First-principles data

Task: estimate the optB86b-vdW result for a stack of MoSe2, MoSe2 and WSe2 (bottom to top) in AbA BaB AcA stacking (sites lettered from the bottom, anions in capitals, strained to a common lattice) (remark: not checked against measurements; sensitive to the choice of valence shells).
Answer: interlayer binding energy (per interface) 25.07 meV/Å²

Q: What does DFT-LDA give for a HfSSe (Se-Hf-S from the bottom) on HfS$_2$ bilayer as its top layer slides from the AbC AcB into the AbC BaC stacking (stacking order: bottom → top, anions: uppercase, in-plane lattices: strained to match) (remark: not checked against measurements; the LDA lacks long-range dispersion)?
A: The interlayer binding energy (in AbC AcB stacking) is 11.30 meV/Å².